First-principles data

Formula & Space group & System & Functional & Remark & Result \\
\hline
Co4Fe2SbSi & R-3m & - & PBE & - & DOS spin polarization near E_F -25.44 %; highest spin moment of any atom 2.738 μ_B \\
Li3O8PdRu3 & R-3m & - & r2SCAN & - & DOS spin polarization near E_F -90.06 %; highest spin moment of any atom 0.895 μ_B \\
CuFe2Ni5 & Pmmm & - & PBE & - & DOS spin polarization near E_F -53.62 %; highest spin moment of any atom 2.919 μ_B \\
CrLa2O4 & I4/mmm & - & PBE & doubtful & DOS spin polarization near E_F -43.74 % \\
H6LiPbTi & F-43m & - & r2SCAN & doubtful & DOS spin polarization near E_F 76.06 % \\
Se4VW & - & 2D sheet, in the MoWSe4 lattice & PBE & doubtful & DOS spin polarization near E_F -21.98 % \\
FeO6OsSr2 & P4/mmm & P4/mmm ordering, 33% unlike pairs & LDA & - & DOS spin polarization near E_F -9.70 % \\
CoOSrTe & Cmcm & - & r2SCAN & doubtful & DOS spin polarization near E_F -38.10 % \\
H2CoO2 & P-3m1 & -1.5% biaxial strain in the (0001) plane, other dimensions held & r²SCAN+rVV10 & - & DOS spin polarization near E_F -100 %; highest spin moment of any atom 2.702 μ_B; E_strain 2.353 meV atom⁻¹; direction-averaged in-plane stress σ_ip (positive for tension) -3.223 GPa \\
SrCoNO2 & P4/mmm & +2.4% uniaxial strain along [110] & PBEsol & doubtful & DOS spin polarization near E_F -39.22 % \\
CHgRu3 & Pm-3m & -3% axial strain along [110] at fixed cross-section & r2SCAN & doubtful & DOS spin polarization near E_F -13.29 %; highest spin moment of any atom 0.736 μ_B \\
MnNi6Pt & Fm-3m & +2.25% strain applied along the [001] axis & PBE & doubtful & DOS spin polarization near E_F -53.87 % \\